a-HfO$_2$ (6.7 OH/nm²), reaction O-H* + HfCl4 → O-HfCl3* + HCl at a full inhibitor layer of hexanethiol (bound by HexSH + OH* → C6H13S* + H2O; 4.2 per nm²), less one molecule per cell,, 1.19 nm² cell; r²SCAN+rVV10 (remark: an unconfirmed saddle; one patch of a glass that a learned potential made); reacting H-Cl distance at the transition state: 2.20 Å; reacting Hf-O distance at the transition state: 3.01 Å; reacting O-H distance at the transition state: 0.97 Å; reacting Hf-Cl distance at the transition state: 2.43 Å
the aqueous cleavage of the Si-Si bond of SiF-Si at a corner of a ten-atom cage cut from silicon and capped with H, as on a (111) face (a cluster model of silicon) by HF, 3 further explicit waters, etchant at 1 mol/L, associative path; ωB97M-V/SMD//B3LYP-D4 (remark: this method missed its lab check); Gibbs energy of the reactant complex relative to the separated reactants (25 °C): 27.6 kJ/mol; Gibbs energy of the first transition state relative to the separated reactants (Si-F forms and 2 H transfers, 25 °C): 54.3 kJ/mol; Gibbs energy of the first intermediate relative to the separated reactants (adduct, 25 °C): 50.6 kJ/mol; Gibbs energy of the second intermediate relative to the separated reactants (with the bond broken and a new group on the center, 25 °C): 87.7 kJ/mol; Gibbs energy of the third transition state relative to the separated reactants (H transfer, 25 °C): 100.1 kJ/mol; Gibbs energy of the product complex relative to the separated reactants (25 °C): -55.3 kJ/mol
amorphous mixed oxide of indium, gallium and zinc in the atomic proportions 3:1:2, Zn atom (neighbours O at 1.85, 1.88 and 1.93 Å; nearest metal Ga at 2.78 Å; 2.17 Å from the defect) at an O vacancy (charge +1; the missing O was bonded to 1 In and 2 Zn; nearest metals In at 2.0 Å, Zn at 2.1 Å, Zn at 2.2 Å, In at 3.3 Å and Ga at 3.5 Å); LAK on r²SCAN geometries (remark: not checked against measurements; a learned potential made the glass; the isotropic part lacks core polarization; this form is never the stable one in HSE06); isotropic ⁶⁷Zn hyperfine coupling: 3.3 MHz; principal ⁶⁷Zn hyperfine value (smallest in size): 1.1 MHz; principal ⁶⁷Zn hyperfine value (middle in size): -1.5 MHz; principal ⁶⁷Zn hyperfine value (largest in size): 10.4 MHz
second saddle point on the path by which HF and H$_3$O⁺ together cleave the Ge–O bond of the GeO$_2$ model compound GeCl(OH)$_2$-OGeH$_3$ in water, 3 further explicit waters, etchant at 1 mol/L, its parts already together, associative path; at this point: H transfer; ωB97M-V/SMD//B3LYP-D4; Ge-O Wiberg bond order (bond to the leaving group): 0.64; intrinsic atomic orbital charge on the central Ge: 1.65 e; intrinsic atomic orbital charge on the leaving O: -0.83 e
wet-etch step in which aqueous HF breaks the Si-O bond of SiH$_2$(OH)-OSiH$_3$ (a cluster representing HSQ), 3 further explicit waters, etchant at 1 mol/L, associative path; ωB97M-V/SMD//B3LYP-D4 (remark: this method missed its lab check); Gibbs energy of the reactant complex relative to the separated reactants (25 °C): 22.1 kJ/mol; Gibbs energy of the first transition state relative to the separated reactants (Si-F forms and 2 H transfers, 25 °C): 47.2 kJ/mol; Gibbs energy of the first intermediate relative to the separated reactants (adduct, 25 °C): 42.3 kJ/mol; Gibbs energy of the second intermediate relative to the separated reactants (adduct, 25 °C): 29.9 kJ/mol; Gibbs energy of the product complex relative to the separated reactants (25 °C): 17.7 kJ/mol
SiCl$_2$I(a) → SiCl$_2$(a) + I(a) on the Si-terminated (111) face of NiSi$_2$; rev-vdW-DF2; Si-I distance in the transition state (breaking bond): 2.78 Å; magnitude of the transition state's imaginary frequency (rigid slab): 43 cm-1; net Bader charge on the adsorbate in the transition state: -0.27 e; zero-point correction to the forward barrier: -0.02 eV
diamond-cubic Si Σ17 (410)/[001] symmetric tilt GB; hybrid DFT (HSE06) (remark: not checked against measurements); grain boundary energy: 0.665 J/m²
the gas-phase dissociative electron attachment e⁻ + SiH2(OtBu) → SiH2 + OtBu⁻; ωB97M-V//ωB97X-D3(BJ) (remark: not checked against measurements); thermochemical threshold energy at 0 K: 1.86 eV
amorphous mixed oxide of indium, gallium and zinc in the atomic proportions 5:1:6, O atom (bonded to 2 In and 2 Zn at 1.92 to 2.29 Å), defect-free, quenched sample 3; DFT (r2SCAN) (remark: such values missed their lab check; a learned potential made the glass); quadrupole coupling C_Q of ¹⁷O: -1.68 MHz; field-gradient asymmetry η: 0.83
6-atom Ir nucleus on Ir(111) (homoepitaxy), lowest form found, unreacted with the surface; r²SCAN+rVV10 (remark: this method missed its lab check; the program warned about an electronic state); energy to detach one atom as an isolated adatom: 1.72 eV
gaseous BHBr, name: bromohydridoboron; ωB97M-V//ωB97X-D3(BJ) (remark: not checked against measurements); vertical ionization energy: 8.47 eV; vertical electron affinity: 0.36 eV; adiabatic electron affinity: 0.95 eV; anion vertical detachment energy: 1.65 eV
α-alumina [R$\bar{3}$c], Ge interstitial ($\mathrm{Ge_{i}}$), in the lowest form on its migration path; DFT (PBEsol) (remark: a rival form or path lies close; not checked against measurements); lowest principal value of the elastic dipole (positive if it expands the crystal) (charge +4, Fermi level at the valence band top): 9.4 eV; middle principal value of the elastic dipole (positive if it expands the crystal) (charge +4, Fermi level at the valence band top): 11.0 eV; highest principal value of the elastic dipole (positive if it expands the crystal) (charge +4, Fermi level at the valence band top): 56.2 eV